- scheelite lutetium orthovanadate: HSE06 HSE06 Fermi surface complexity factor for electrons 1.1, HSE06 conduction-band effective mass in the light-mass direction 1.83 m₀, HSE06 electron effective mass along the heaviest direction 6.24 m₀, minimum vertical separation between the two lowest conduction bands near the CBM (HSE06) 0.14 eV, assured Fermi surface complexity factor for electrons from HSE06 1.1, assured HSE06 electron DOS effective mass 2.57 m₀
- LaY3Sc4O12 in Pm: HSE06 HSE06 Fermi surface complexity factor for electrons 2.2, HSE06 conduction-band effective mass in the light-mass direction 1.58 m₀, HSE06 electron effective mass along the heaviest direction 7.00 m₀, minimum vertical separation between the two lowest conduction bands near the CBM (HSE06) 0.09 eV, assured Fermi surface complexity factor for electrons from HSE06 2.2, assured HSE06 electron DOS effective mass 3.12 m₀
- LuPrO3 perovskite: HSE06 (remark: without spin-orbit coupling) HSE06 Fermi surface complexity factor for electrons 0.9, HSE06 conduction-band effective mass in the light-mass direction 0.61 m₀, HSE06 electron effective mass along the heaviest direction 0.82 m₀, minimum vertical separation between the two lowest conduction bands near the CBM (HSE06) 0.00 eV, assured Fermi surface complexity factor for electrons from HSE06 0.9, assured HSE06 electron DOS effective mass 0.56 m₀
- Pr3SbO7 in Cmcm: HSE06 (remark: without spin-orbit coupling) HSE06 Fermi surface complexity factor for electrons 1, HSE06 conduction-band effective mass in the light-mass direction 0.45 m₀, HSE06 electron effective mass along the heaviest direction 0.61 m₀, minimum vertical separation between the two lowest conduction bands near the CBM (HSE06) 1.15 eV, assured Fermi surface complexity factor for electrons from HSE06 1, assured HSE06 electron DOS effective mass 0.52 m₀
- calcite-type indium borate: HSE06 HSE06 Fermi surface complexity factor for electrons 1, HSE06 conduction-band effective mass in the light-mass direction 0.40 m₀, HSE06 electron effective mass along the heaviest direction 0.64 m₀, assured Fermi surface complexity factor for electrons from HSE06 1, assured HSE06 electron DOS effective mass 0.46 m₀, smallest HSE06 direct gap between the first and second conduction bands near the band edge (up to 5 eV) 3.44 eV
- foordite (tin niobate): HSE06 HSE06 Fermi surface complexity factor for electrons 3.6, HSE06 conduction-band effective mass in the light-mass direction 1.62 m₀, HSE06 electron effective mass along the heaviest direction 4.07 m₀, minimum vertical separation between the two lowest conduction bands near the CBM (HSE06) 0.16 eV, assured Fermi surface complexity factor for electrons from HSE06 3.6, assured HSE06 electron DOS effective mass 5.00 m₀
- HfMgN2 in I41/amd: HSE06 HSE06 Fermi surface complexity factor for electrons 1.5, HSE06 conduction-band effective mass in the light-mass direction 0.20 m₀, HSE06 electron effective mass along the heaviest direction 1.28 m₀, minimum vertical separation between the two lowest conduction bands near the CBM (HSE06) 2.28 eV, assured Fermi surface complexity factor for electrons from HSE06 1.5, assured HSE06 electron DOS effective mass 0.36 m₀
- InZn2PN4 in I-4: HSE06 HSE06 Fermi surface complexity factor for electrons 1, HSE06 conduction-band effective mass in the light-mass direction 0.28 m₀, HSE06 electron effective mass along the heaviest direction 0.30 m₀, minimum vertical separation between the two lowest conduction bands near the CBM (HSE06) 1.85 eV, assured Fermi surface complexity factor for electrons from HSE06 1, assured HSE06 electron DOS effective mass 0.28 m₀